According to r²SCAN, orthorhombic AuIn₄RhSr₂ [Amm2] has a calculated band gap in the presence of spin-orbit coupling of 0.00 eV.

According to r2SCAN+U, LaCuNb2O7Cl [P4/mmm] has a mean Bader charge on lanthanum atoms of 2.20 e, a mean Bader charge on copper atoms of 1.24 e, a mean Bader charge on niobium atoms of 2.88 e, a mean Bader charge on oxygen atoms of -1.22 e and a mean Bader charge on chlorine atoms of -0.63 e.

At the r²SCAN level, orthorhombic HfIn₂Pd₃ [Cmmm] shows a spectral position of the reflectivity minimum of 420 nm and a dip reflectance of 40 %.

At the HSE level, C13H16N2O6S [P1] shows a calculated direct gap Eg^dir of 3.54 eV and a calculated band gap in the presence of spin-orbit coupling of 3.52 eV.

At the r²SCAN level, cubic BiF₆LiRb₂ [Fm-3m] shows a Vzz(Rb) of 0.00 ×10²¹ V/m², a Vzz(Li) of 0.00 ×10²¹ V/m², a Vzz(Bi) of 0.00 ×10²¹ V/m², a Vzz(F) of 4.80 ×10²¹ V/m² and an EFG asymmetry (F) of 0.00.

According to r²SCAN, VMnPd2 [P4/mmm] has a real part of the relative permittivity at 633 nm of 10 and an imaginary permittivity ε″ at 633 nm of 32.

According to r²SCAN, monoclinic O₆PtY₂Zn [P2₁/c] has a me* of 1.90 m₀.

According to r2SCAN+U, cubic Cu₃O₁₂Pt₄Y [Im-3] has a Vzz(Y) of 0.00 ×10²¹ V/m², a Vzz(Cu) of -4.40 ×10²¹ V/m², an EFG asymmetry (Cu) of 0.86, a Cu quadrupolar coupling constant CQ (absolute value) of 23.4 MHz, a highest nuclear quadrupole resonance frequency of copper of 13.1 MHz and a Vzz(O) of -12.9 ×10²¹ V/m².